Calculated properties

PBEsol gives Mg4IrPtIn2 (11-20) (space group P-6m2) (film 4.6 angstroms in thickness) a workfunction of 3.80 eV. r²SCAN gives the (001) surface of TiPd2 (space group I4/mmm) (12.9 Å film) a surface energy σ of 1.79 J/m2. LDA gives TiAu3Zn3 (space group R-3) a calculated energy band gap of 0.00 eV. r²SCAN+SOC predicts that neutral Bi_As in HgBiAs (space group P3m1) (vs. pure elements, 27 atoms/cell) (remark: doubtful: it includes the strain energy of another functional's geometry) has a formation energy E_f of 0.01 eV.